First-principles data

formula  system  theory  length of the Mo–H bond that is cleaved in the reaction [angstrom]  Mo–H Mayer BO (bond cleaved in the reaction)  H-O distance (shorter bond that the reaction breaks) [Å]  H-O Mayer bond order (shorter bond that the reaction breaks)  H-O distance (longer bond that the reaction breaks) [Å]  H-O Mayer bond order (longer bond that the reaction breaks)
reactant complex of the gas-phase reaction MoH2Cp2 + HOSiH2OSiH2OH → MoH(OSiH2OSiH2OH)Cp2 + H2  singlet; path: direct proton transfer from the second OH; second reactant: a molecular model of a pair of neighbouring silanols; surface modeled: silica  ωB97X-D3(BJ)  1.68  0.84  0.97  0.88  0.98  0.88